ωB97M-V//ωB97X-D3(BJ) run on gaseous Ti(OMe)4(NHMe2), name: (dimethylamine)tetramethoxotitanium finished: O 2p share of the orbital emptied by vertical ionization = 72 %, H 1s share of the orbital emptied by vertical ionization = 13 %, N 2p share of the orbital emptied by vertical ionization = 8 %, C 2p share of the orbital emptied by vertical ionization = 5 %, root-mean-square radius of the orbital emptied by vertical ionization = 2.2 Å